## CdPbMg2O4 in Pmm2
rev-vdW-DF2 results
remark: doubtful
hole effective mass m_h* harmonically averaged over directions: 2.019 mₑ

## Al4As3Sb in R3m, +2% [0001] uniaxial strain, lateral dimensions fixed
GGA-PBEsol results
hole effective mass m_h* harmonically averaged over directions: 0.238 mₑ
energy difference ΔE with respect to the unstrained lattice: 3.807 meV per atom
uniaxial stress (tension positive): 2.522 GPa